Calculations on cubic perovskite TiBaO3 (-1.5% isotropic strain within the (001) plane) with optB86b-vdW yield an orientationally averaged effective hole mass (harmonic average) of 1.134 m0.
Calculations on Cu4ZrLu2Ca in R-3m ([0001] axis strained by +1.5%, remaining dimensions unchanged) with PBEsol yield a D(E) averaged from about 0.2 eV below to about 0.2 eV above E_F of 0.764 states/eV per atom.
With PBE, we obtain for Cu3Pt2 in I4/mmm (remark: doubtful) a c of 17.61 angstrom.
With PET-OMAD-S (machine-learned potential), we obtain for Ti2Hf4C3N3 in Pm ([001]–[010] shear strain: +6.75%) a strain energy per atom of 30.14 meV/atom and a shear stress τ of 12.86 GPa.
Calculations on InAl2GaO6 in R3 (+2% biaxial strain in the (0001) plane) with PBE yield a CBM effective mass of 0.28 m0.
With PET-OMAD-S (machine-learned potential), we obtain for PdNaPSe4 in I4/mcm a wavenumber of the lowest-lying optical phonon at the Brillouin zone centre (negative if imaginary) of 32.34 cm-1.
Calculations on a sheet of ordered WSe1.5Te0.5 (uniaxially strained in-plane by +1.5%, normal to a shortest lattice vector) with r²SCAN (remark: doubtful) yield an electron affinity χ of 3.96 eV.
Calculations on L10 AgAu in P4/mmm with MACE-MPA-0 (machine-learned potential) yield a bulk elastic modulus of 103 GPa.
With PET-OMAD-S (machine-learned potential), we obtain for half-Heusler CoTiAs a cell volume per atom of 14.2 Å3/atom.
Calculations on Li2PdP2O7 in Imma (+2.25% uniaxial strain along [100], other dimensions held) with PET-OMAD-S (machine-learned potential) yield a strain energy per atom of 0.728 meV/atom and a uniaxial stress (tension positive) of 0.779 GPa.
Calculations on Ti3HfSi2Ge2 in Pm with r²SCAN yield a D(E) averaged from about 0.2 eV below to about 0.2 eV above E_F of 0.281 states/eV per atom.
With SevenNet-l3i5 (machine-learned potential), we obtain for NbCrN2 in R-3m a formation energy of -0.52 eV atom⁻¹.
Calculations on CdBa2GeO5 in Pmm2 with LAK yield a calculated bandgap of 0.00 eV.
With revTPSS, we obtain for Fe3LaB4O12 in R32 (remark: not the ground state) a largest atomic spin magnetic moment of 4.094 μ_B.
Calculations on SrEuS2 in P4/mmm with r²SCAN yield a D(E) averaged from about 0.2 eV below to about 0.2 eV above E_F of 0.265 states/eV per atom, an average Fermi velocity of 1.297 10⁵ m/s, a DOS spin polarization near E_F of 90.67 % and a largest atomic spin magnetic moment of 6.817 μ_B.
With PBE, we obtain for CrFeSi in P21/m a cell volume per atom of 11.8 Å3/atom.